Computed values

Crystal	Symmetry	Case	Method	Typical Sb–Sb NN distance [angstrom]	Typical nearest-neighbor distance from Sb to Rh [angstrom]	Typical Rh–Rh NN distance [angstrom]
Rh	Fm-3m	randomly placed Sb atoms on Rh sites, 2.9 per 100 lattice sites	GGA-PBEsol	4.20	2.68	2.65